{"compound": "hexagonal As₂S₃ (arsenious sulfide)", "space_group": "P6₃cm", "method": "r²SCAN+rVV10", "magnetic moment per atom [Bohr magnetons per atom]": 0.00}
{"compound": "tetragonal MgZn₄O₅", "space_group": "I4̄m2", "method": "HSE06", "magnetic moment per atom [Bohr magnetons per atom]": 0.00}
{"compound": "cubic Ba₃BiN", "space_group": "Pm3̄m", "method": "r²SCAN", "magnetic moment per atom [Bohr magnetons per atom]": 0.00}
{"compound": "tetragonal Pd₈BiS", "space_group": "I4/mmm", "method": "r²SCAN+rVV10", "magnetic moment per atom [Bohr magnetons per atom]": 0.00}
{"compound": "monoclinic Ca₃HgO₂(O₂)₂", "space_group": "C2", "method": "HSEsol", "magnetic moment per atom [Bohr magnetons per atom]": 0.00}
{"compound": "rhombohedral Mg₃Al₂O₆", "space_group": "R3̄m", "method": "r²SCAN", "magnetic moment per atom [Bohr magnetons per atom]": 0.00}
{"compound": "triclinic Sr₇FeTa₄V₄O₂₄", "space_group": "P1", "method": "r²SCAN+U", "magnetic moment per atom [Bohr magnetons per atom]": 0.00}
{"compound": "tetragonal Cu₅ZnSe₄", "space_group": "P4̄", "method": "r²SCAN", "magnetic moment per atom [Bohr magnetons per atom]": 0.00}